[PET-OMat-S (machine-learned potential)] Co3IrRu3 in P3m1: volume = 13 Å³ per atom